First-principles data

TASK gives N on the O site near the interface of SiO2 on Si3N4 (within a-SiO2, 1.4 Å beyond interface 2, first shell of 2 Si) (remark: one site in one model; shallow levels aren't counted) an energetically favored charge state with the Fermi level at the top of the valence band of amorphous Si3N4 of 0.00 e and a q at EF = E_CBM of amorphous Si3N4 of -1 e.